Calculations on a free-standing 2D crystal of Sb$_2$Se$_2$Te with HSE06@PBE (remark: doubtful) yield an ionization energy of 5.03 eV.